First-principles data

Within rev-vdW-DF2, CoCp2 adsorbed on bare Mo(110) (associative (non-dissociative) adsorption at 0.89 nm⁻²) (remark: the same calculation in r2SCAN+rVV10 missed its lab check; partly dissociated, with a bond stretched by over 18%) is found to have an adsorption energy (negative if bound) of -3.42 eV. Within transition-state theory on HSE06-D3(BJ)//r2SCAN+rVV10, the reaction O-H* + Ta(NMe2)5 → O-Ta(NMe2)4* + HNMe2 (Ta(NMe2)5 = pentakis(dimethylamido)tantalum) on amorphous Al2O3 with 7.2 OH per nm² (1.11 nm² cell, gas at 10 Pa) (remark: r2SCAN+rVV10 missed its lab check on sticking probabilities; one patch of a glass that a learned potential made; other bonds change too; the slab has a lower form) is found to have a common logarithm of the rate coefficient for the reverse process (per second) at 250 °C of 4.6 and a log10 of the reactive sticking probability at 250 °C of 0.0. Within DFT-r2SCAN, an In atom (neighbours O at 2.10, 2.14, 2.19 and 2.37 Å; nearest metal In at 3.06 Å; 2.04 Å from the defect) with the most spin in its sphere at an O vacancy (charge +1; the missing O was bonded to 3 In; nearest metals In at 2.0 Å, In at 2.3 Å, In at 2.4 Å, Ga at 3.3 Å and Ga at 3.7 Å) in amorphous InGaZnO4 of low density (4.75 g/cm³) (remark: not checked against measurements; a learned potential made the glass; this method's Ga and In couplings were 30 to 70% too small in two measured radicals; the isotropic part lacks core polarization; this form is never the stable one in HSE06) is found to have an isotropic part of the ¹¹⁵In hyperfine tensor of 3864 MHz, a ¹¹⁵In HFCC (smallest-magnitude principal component) of 3802 MHz, a middle eigenvalue of the In-115 hyperfine matrix (ordered by magnitude) of 3808 MHz and a principal ¹¹⁵In hyperfine coupling constant of greatest magnitude of 3984 MHz. An ordered monolayer of the thiol C11H22S (R-SH → RS* + H*, R = undec-10-enyl, H* on a surface anion) on bare (101) surface of anatase TiO2 (coverage 2.58 molecules nm⁻², 1 per surface cell) was studied in r2SCAN+rVV10 on rev-vdW-DF2 geometries (remark: not checked against measurements; protons moved, so the layer isn't quite the equation's product), where its reaction energy per molecule relative to the uncoated surface and gas-phase molecules (negative = favorable) equals -1.71 eV. An O atom (bonded to 2 In, 1 Ga and 1 Zn; to 3 In and 1 Zn without the defect; 2.10 Å from the defect) at an O vacancy (charge +2; the missing O was bonded to 1 Ga and 2 Zn; nearest metals Zn at 2.0 Å, Ga at 2.1 Å, Zn at 2.3 Å, In at 3.5 Å and Ga at 3.6 Å) in non-crystalline In–Ga–Zn oxide with [In]:[Ga]:[Zn] = 4:2:3 was studied in DFT-r2SCAN (remark: not checked against measurements; a learned potential made the glass; without the cell's charged background, about 0.2 eV higher per unit of positive charge; with the core hole its sign may differ), where its initial-state ΔBE(O 1s) vs. the O mean in the defect-free film equals 0.44 eV and its initial-state oxygen 1s core-electron binding energy minus that of the same atom without the defect equals 0.99 eV. Within DFT (LDA), GaN (wurtzite), Yb content 25% of cation sites (stress-free, Ga36Yb12N48 SQS supercell, one configuration, monodomain) (remark: not checked against measurements) is found to have an e33 of 1.64 C/m2, an e31 of -0.61 C/m2, an e15 of -0.32 C/m2 and an e31,f of -1.40 C/m2. Within harmonic transition-state theory on RPBE//rev-vdW-DF2, the dissociation of adsorbed Al(C2H5)2Br into adsorbed Al(C2H5)Br and C2H5 on the Al-terminated Al3Ta(110) surface (remark: no saddle was found on the path) is found to have a log10 of the rate constant of the forward reaction in s⁻¹ at 200 °C of 12.6, a log10 of the rate constant of the forward reaction in s⁻¹ at 300 °C of 12.7, a log10 of the rate constant of the forward reaction in s⁻¹ at 400 °C of 12.9, a 300 °C reverse rate constant per site at unit coverages, log10(k/s⁻¹) of 11.6 and a log10 γ at 300 °C, γ = reaction probability per gas-surface collision of -1.1. Within r2SCAN-D4//PBE0-D3(BJ), the gas-phase reaction Al(CH3CH(CH2)CH3)2(acac) → Al(CH3CH(CH2)CH3)(acac)(CH3) + CH3CHCH2 (acac: acetylacetonate) (remark: the same calculation in ωB97M-V missed its lab check on main-group barriers) is found to have a single-step activation enthalpy at 298 K of 221.1 kJ mol⁻¹. Within r2SCAN-D4//ωB97X-D3(BJ), the gas-phase dissociative ionization e⁻ + CHF2OCH3 → CHF2O + CH3⁺ + 2 e⁻ (parent molecule: difluoromethyl methyl ether) is found to have an Eth (thermochemical, 0 K) of 13.69 eV. The reaction La* + MoF6(g) → [1 Mo in La's place, with 3 F adsorbed]* + LaF3(g) at a top La atom (originally bonded to 6 O) on bare (0001) surface of hexagonal La2O3 (surface area of 1.20 nm² per cell) was studied in RPBE//r2SCAN+rVV10 (remark: not checked against measurements), where its conversion reaction energy equals -4.53 eV. diamond (Fd-3m) with N on 1.56% of the C sites (2.8×10²¹ cm⁻³) (periodic array of neutral dopants, at the undoped r2SCAN lattice, site symmetry 3m, no spin-orbit coupling) was studied in LAK on r2SCAN geometries (remark: not checked against measurements), where its mag. moment/dopant equals 1 μ_B, its local spin moment m_N equals 0.18 μ_B and its local magnetic moment on the neighbors of N equals 0.42 μ_B. Substitutional ruthenium on the zirconium site in monoclinic zirconium(IV) oxide (space group P2_1/c) (total magnetic moment 2 μB for q = +2 and 3 μB for q = +1) was studied in DD-r2SCAN (remark: the spin is unsure; a lower electronic state was found; such values missed their lab check), where its accepting-mode phonon energy ħΩ for charge state +2, along the +2/+1 configuration coordinate equals 34 meV, its ΔE_rel at q = +1, initial geometry q = +2 equals 1.57 eV, its Huang–Rhys factor S for relaxation in charge state +1 from the geometry of charge state +2 equals 53, its accepting-mode phonon energy ħΩ for charge state +1, along the +2/+1 configuration coordinate equals 26 meV and its PL FWHM (0 K, electron capture, initial charge +2) equals 0.57 eV.